Crystal; Symmetry; Case; Theory; Remark; Result; observed
LaGaSe2; P21; +1% biaxial strain in the (001) plane; HSE06 hybrid DFT; -; minimum optical phonon frequency ω_min at the Γ point (imaginary modes negative) 53.18 cm^-1; -
As2FeO; Pmc2_1, orthorhombic; -; HSE06+D3(BJ); -; largest local spin magnetic moment μ_spin 3.510 Bohr magnetons; -
AlAs3Ga3Sb; Pmm2, orthorhombic; -; SCAN; doubtful: it includes the strain energy of another functional's geometry; formation energy from the elements -0.33 eV per atom; -
Au3Ca4CuGa2; Cm, monoclinic; -; r2SCAN meta-GGA; -; "volumetric mass density 7.085 g cm⁻³; average distance from each atom to its closest neighbor 2.787 Å; cell parameter a 7.180 Å; cell parameter along the b axis 8.947 Å; unit cell dimension c 7.200 Å; lattice parameter β (conventional cell) 104.7 degrees"; -
MgMoO4; C2/c, monoclinic; -; r2SCAN+D3(BJ)-ATM; without LO-TO splitting; highest phonon wavenumber at q = 0 (without LO–TO splitting) 887 cm^-1; -
BiMn4Pt4Sb3; P-43m, cubic; -; GGA-PBEsol; without LO-TO splitting; highest phonon wavenumber at q = 0 (without LO–TO splitting) 209 cm^-1; -
GaInO7Zn4; P6_3/mmc, hexagonal; -1.2% isotropic strain within the (0001) plane; r2SCAN meta-GGA; -; calculated E_gap 1.53 eV; GaInO7Zn4 (amorphous): optical gap 2.85 eV (298 K, nominal target composition, film Zn content differs, Tauc plot)
CaPtSi; P4/nmm, tetragonal; -; HSE06 hybrid DFT; -; bulk modulus K 69 GPa; -
Ti2TaMo3; P2/m; -; r2SCAN meta-GGA; -; volume per atom 16.1 Å3/atom; -
CsInO2; R-3m, rhombohedral; -; r2SCAN meta-GGA; -; static dielectric constant ε0 13.5; -
STeZn2; I-42d, tetragonal; -; PET-OMAD-S (machine-learned potential); without LO-TO splitting; highest phonon wavenumber at q = 0 (without LO–TO splitting) 299 cm^-1; -
SnP; C2/m; -; rVV10; doubtful: the gap is so narrow that the bands may be crossed or inverted; calculated minimum direct band gap 0.075 eV; -
BCoFe; Ima2, orthorhombic; -; r2SCAN meta-GGA; -; volume per atom 8.8 Å3/atom; -
Cu3P2; P-4m2; -; r2SCAN meta-GGA; -; volume per atom 13.7 Å3/atom; -
Al2Te4Zn; P4/nbm, tetragonal; -; DFT-LDA; doubtful: it includes the strain energy of another functional's geometry; formation energy from the elements -0.10 eV per atom; -
Br2ClI; C2/m, monoclinic; +3% isotropic strain within the (001) plane; HSE06+D3; -; "distance from Br to its farthest first-shell neighbor 2.714 Å; relative change in the (001) interplanar spacing -2.610 %"; -